{"formula": "hexagonal gallium nitride", "case": "interstitial K (Kᵢ), atoms exchanged with reservoirs of the pure elements", "xc": "HSE06", "remark": "a lower state may be missing; not checked against measurements", "formation energy (EF = Eg/2) [eV]": 7.61, "favoured charge state with the Fermi energy at the middle of the band gap [e]": 1, "formation energy (charge +1, Fermi level at VBM) [eV]": 6.00}
{"formula": "rutile SnO2", "sg": "P42/mnm", "case": "Pb on Sn's site, with the pure elements as reservoirs", "xc": "rev-vdW-DF2 with HSE06 band edges", "remark": "not checked against measurements", "formation energy (EF = Eg/2) [eV]": 2.91, "favoured charge state with the Fermi energy at the middle of the band gap [e]": 0.00}
{"formula": "HZO", "sg": "P1̄, no. 2", "case": "interstitial Ta (Taᵢ), chemically ordered alloy, elemental reservoirs (Δμi = 0 for all species)", "xc": "rev-vdW-DF2 with HSE06 band edges", "remark": "a lower state may be missing; an unsure finite-size correction; not checked against measurements", "formation energy (EF = Eg/2) [eV]": 2.32, "favoured charge state with the Fermi energy at the middle of the band gap [e]": 4}
{"formula": "inverse spinel zinc orthostannate", "sg": "P4₁22, no. 91", "case": "Bi incorporated on the Zn sublattice (BiZn), at the 4c position, 4 × O at ⟨d⟩ = 1.99 Å, Δμ = 0 for every species exchanged, relative to its elemental phase", "xc": "HSE06", "remark": "not checked against measurements", "formation energy (EF = Eg/2) [eV]": 1.41, "favoured charge state with the Fermi energy at the middle of the band gap [e]": 1, "formation energy (charge +2, Fermi level at VBM) [eV]": -1.01, "formation energy (charge +1, Fermi level at VBM) [eV]": -0.26}
{"formula": "YAG (YAG)", "sg": "Ia3̄d, no. 230", "case": "Ru incorporated on the Al sublattice (RuAl), Wyckoff site 16a, coordination number 6 with O ligands, mean distance 1.92 Å, each chemical potential equal to the energy per atom of the pure element", "xc": "HSE06", "remark": "a hybrid suits this metal reservoir poorly; not checked against measurements", "formation energy (EF = Eg/2) [eV]": 5.98, "favoured charge state with the Fermi energy at the middle of the band gap [e]": 0.00, "formation energy (charge +2, Fermi level at VBM) [eV]": 1.40, "formation energy (charge +1, Fermi level at VBM) [eV]": 3.02, "formation energy (charge 0, Fermi level at VBM) [eV]": 5.98, "formation energy (charge -1, Fermi level at VBM) [eV]": 10.36}
{"formula": "2H-MoTe2", "sg": "P63/mmc", "case": "Ge on Te's site, with the pure elements as reservoirs", "xc": "r²SCAN+rVV10 with HSE06 band edges", "remark": "not checked against measurements", "formation energy (EF = Eg/2) [eV]": 1.66, "favoured charge state with the Fermi energy at the middle of the band gap [e]": 0.00}
{"formula": "disilicon dinitride oxide", "sg": "Cmc2₁, no. 36", "case": "Ta incorporated on the Si sublattice (TaSi), atoms exchanged with reservoirs of the pure elements", "xc": "r²SCAN with HSE06 band edges", "remark": "not converged with the cell's size; not checked against measurements", "formation energy (EF = Eg/2) [eV]": 2.41, "favoured charge state with the Fermi energy at the middle of the band gap [e]": 1}
{"formula": "cubic yttrium oxide", "sg": "Ia3̄, no. 206", "case": "Ir incorporated on the Y sublattice (IrY), Wyckoff site 8a, coordination number 6 with O ligands, mean distance 2.28 Å, each chemical potential equal to the energy per atom of the pure element", "xc": "r²SCAN with HSE06 band edges", "remark": "not checked against measurements", "formation energy (EF = Eg/2) [eV]": 9.09, "favoured charge state with the Fermi energy at the middle of the band gap [e]": 0.00}
{"formula": "B-niobium pentoxide", "sg": "C2/c, no. 15", "case": "Ge incorporated on the Nb sublattice (GeNb), atoms exchanged with reservoirs of the pure elements", "xc": "HSE06", "remark": "a hybrid suits this metal reservoir poorly; not checked against measurements", "formation energy (EF = Eg/2) [eV]": 5.59, "favoured charge state with the Fermi energy at the middle of the band gap [e]": -1, "formation energy (charge +1, Fermi level at VBM) [eV]": 5.53, "formation energy (charge 0, Fermi level at VBM) [eV]": 6.52, "formation energy (charge -1, Fermi level at VBM) [eV]": 7.68}
{"formula": "α-quartz silica", "case": "interstitial Na (Naᵢ), atoms exchanged with reservoirs of the pure elements", "xc": "r²SCAN with HSE06 band edges", "remark": "a lower state may be missing; not checked against measurements", "formation energy (EF = Eg/2) [eV]": -1.12, "favoured charge state with the Fermi energy at the middle of the band gap [e]": 1}
{"formula": "germanium-I", "case": "F on a lattice site (FGe), atoms exchanged with reservoirs of the pure elements", "xc": "HSE06", "remark": "an unsure finite-size correction; not checked against measurements", "formation energy (EF = Eg/2) [eV]": 0.08, "favoured charge state with the Fermi energy at the middle of the band gap [e]": 0.00, "formation energy (charge +1, Fermi level at VBM) [eV]": 0.05, "formation energy (charge 0, Fermi level at VBM) [eV]": 0.08, "formation energy (charge -3, Fermi level at VBM) [eV]": 1.63}
{"formula": "rutile germanium dioxide", "case": "interstitial P (Pᵢ), atoms exchanged with reservoirs of the pure elements", "xc": "r²SCAN with HSE06 band edges", "remark": "a lower state may be missing; an unsure finite-size correction; not checked against measurements", "formation energy (EF = Eg/2) [eV]": 1.93, "favoured charge state with the Fermi energy at the middle of the band gap [e]": 5}
{"formula": "zincblende GeSi", "sg": "F4̄3m, no. 216", "case": "Ni incorporated on the Si sublattice (NiSi), atoms exchanged with reservoirs of the pure elements", "xc": "HSE06", "remark": "a hybrid suits this metal reservoir poorly; not checked against measurements", "formation energy (EF = Eg/2) [eV]": 1.67, "favoured charge state with the Fermi energy at the middle of the band gap [e]": -1, "formation energy (charge 0, Fermi level at VBM) [eV]": 1.82, "formation energy (charge -1, Fermi level at VBM) [eV]": 2.21, "formation energy (charge -2, Fermi level at VBM) [eV]": 3.15}
{"formula": "ferroelectric lithium niobate", "case": "Zr incorporated on the Nb sublattice (ZrNb), atoms exchanged with reservoirs of the pure elements", "xc": "HSE06", "remark": "a hybrid suits this metal reservoir poorly; not checked against measurements", "formation energy (EF = Eg/2) [eV]": -0.69, "favoured charge state with the Fermi energy at the middle of the band gap [e]": -1, "formation energy (charge +3, Fermi level at VBM) [eV]": -3.07, "formation energy (charge -1, Fermi level at VBM) [eV]": 1.93}
{"formula": "α-SnO", "sg": "P4/nmm", "case": "Pt on Sn's site, with the pure elements as reservoirs", "xc": "rev-vdW-DF2 with HSE06 band edges", "remark": "an unsure finite-size correction; not checked against measurements", "formation energy (EF = Eg/2) [eV]": 3.00, "favoured charge state with the Fermi energy at the middle of the band gap [e]": 0.00}
{"formula": "GeSi₃", "sg": "P4̄m2, no. 115", "case": "interstitial Au (Auᵢ), chemically ordered alloy, elemental reservoirs (Δμi = 0 for all species)", "xc": "r²SCAN with HSE06 band edges", "remark": "a lower state may be missing; not checked against measurements", "formation energy (EF = Eg/2) [eV]": 2.66, "favoured charge state with the Fermi energy at the middle of the band gap [e]": 1}
{"formula": "CuAu-ordered GaAlAs₂", "sg": "P4̄m2, no. 115", "case": "Ir incorporated on the Al sublattice (IrAl), chemically ordered alloy, elemental reservoirs (Δμi = 0 for all species)", "xc": "r²SCAN with HSE06 band edges", "remark": "a lower state may be missing; not checked against measurements", "formation energy (EF = Eg/2) [eV]": 2.92, "favoured charge state with the Fermi energy at the middle of the band gap [e]": 0.00}
{"formula": "2H-WSe2", "sg": "P63/mmc", "case": "As on W's site, with the pure elements as reservoirs", "xc": "HSE06", "remark": "a hybrid suits this metal reservoir poorly; not checked against measurements", "formation energy (EF = Eg/2) [eV]": 4.45, "favoured charge state with the Fermi energy at the middle of the band gap [e]": -1, "formation energy (charge 0, Fermi level at VBM) [eV]": 4.65, "formation energy (charge -1, Fermi level at VBM) [eV]": 5.21}
{"formula": "GaAl₇N₈", "sg": "Cm, no. 8", "case": "Er incorporated on the Ga sublattice (ErGa), chemically ordered alloy, elemental reservoirs (Δμi = 0 for all species)", "xc": "rev-vdW-DF2 with HSE06 band edges", "remark": "the guest's 4f shell is frozen; not checked against measurements", "formation energy (EF = Eg/2) [eV]": -0.38, "favoured charge state with the Fermi energy at the middle of the band gap [e]": 0.00}
{"formula": "magnesium oxide", "sg": "Fm3̄m, no. 225", "case": "Be incorporated on the Mg sublattice (BeMg), atoms exchanged with reservoirs of the pure elements", "xc": "r²SCAN with HSE06 band edges", "remark": "not checked against measurements", "formation energy (EF = Eg/2) [eV]": 1.73, "favoured charge state with the Fermi energy at the middle of the band gap [e]": 0.00}
{"formula": "α-germanium selenide", "case": "interstitial O (Oᵢ), atoms exchanged with reservoirs of the pure elements", "xc": "HSE06", "remark": "a lower state may be missing; not checked against measurements", "formation energy (EF = Eg/2) [eV]": -1.21, "favoured charge state with the Fermi energy at the middle of the band gap [e]": 0.00, "formation energy (charge 0, Fermi level at VBM) [eV]": -1.21, "formation energy (charge -2, Fermi level at VBM) [eV]": 0.88}
{"formula": "C", "sg": "Fd-3m", "case": "S on C's site, with the pure elements as reservoirs", "xc": "rev-vdW-DF2 with HSE06 band edges", "remark": "not checked against measurements", "formation energy (EF = Eg/2) [eV]": 9.96, "favoured charge state with the Fermi energy at the middle of the band gap [e]": 1}
{"formula": "3C-silicon carbide", "case": "Rh incorporated on the Si sublattice (RhSi), atoms exchanged with reservoirs of the pure elements", "xc": "rev-vdW-DF2 with HSE06 band edges", "remark": "not checked against measurements", "formation energy (EF = Eg/2) [eV]": 3.73, "favoured charge state with the Fermi energy at the middle of the band gap [e]": 1}
{"formula": "zincblende zinc selenide", "sg": "F4̄3m, no. 216", "case": "In incorporated on the Zn sublattice (InZn), atoms exchanged with reservoirs of the pure elements", "xc": "HSE06", "remark": "not checked against measurements", "formation energy (EF = Eg/2) [eV]": 0.57, "favoured charge state with the Fermi energy at the middle of the band gap [e]": 1, "formation energy (charge +1, Fermi level at VBM) [eV]": -0.64}